Calculated properties

crystal  symmetry  functional  result
monoclinic SrNbVO6  C2  r²SCAN  density 4.07 g/cm³; energy above competing phases 22 meV/atom; cohesive energy 6.29 eV/atom
ZrRuP2  Pnma  r2SCAN+rVV10  density 6.69 g/cm³; energy above competing phases 98 meV/atom; cohesive energy 5.96 eV/atom; states at Fermi level 0.14 per eV per atom
Si2O3I2  P321  r2SCAN+rVV10  density 3.14 g/cm³; energy above competing phases 62 meV/atom; cohesive energy 5.03 eV/atom
hexagonal HgZn2O3  P-62m  r2SCAN+rVV10  density 7.38 g/cm³; energy above competing phases 262 meV/atom; cohesive energy 3.11 eV/atom; states at Fermi level 0.01 per eV per atom
orthorhombic TlRhO3  Cmcm  r²SCAN  density 10.15 g/cm³; energy above competing phases 69 meV/atom; cohesive energy 4.02 eV/atom; states at Fermi level 0.08 per eV per atom
RhSbS3  R-3  vdW-DF3-opt2  density 5.01 g/cm³; energy above competing phases 109 meV/atom
trigonal CoPdZrO6  P-31m  r2SCAN+U  density 6.03 g/cm³; energy above competing phases 166 meV/atom
triclinic SbSe3  P1  r2SCAN+rVV10  density 5.38 g/cm³; energy above competing phases 40 meV/atom; cohesive energy 2.87 eV/atom
Sr3LaScN4  P-1  r²SCAN  density 4.77 g/cm³; energy above competing phases 44 meV/atom; cohesive energy 4.77 eV/atom
Li2Ca5As2S3  R-3m  r2SCAN+rVV10  density 2.94 g/cm³; energy above competing phases 43 meV/atom; cohesive energy 4.29 eV/atom
orthorhombic ZrTi2Co  Pnma  r²SCAN  density 6.02 g/cm³; energy above competing phases 92 meV/atom; cohesive energy 5.06 eV/atom; states at Fermi level 1.44 per eV per atom
triclinic Ni2MnO4  P-1  r2SCAN+U  density 5.47 g/cm³
monoclinic BaNiInO4  P21  r2SCAN+U  density 5.12 g/cm³; energy above competing phases 235 meV/atom
Fe3GaO6  R-3m  r2SCAN+U  density 5.21 g/cm³; energy above competing phases 122 meV/atom
Ge3As2Se6  R-3m  r2SCAN+D4  density 5.65 g/cm³; energy above competing phases 125 meV/atom
cubic TiMnRuAl  F-43m  r2SCAN+rVV10  density 6.93 g/cm³; energy above competing phases 22 meV/atom; cohesive energy 5.28 eV/atom; states at Fermi level 0.91 per eV per atom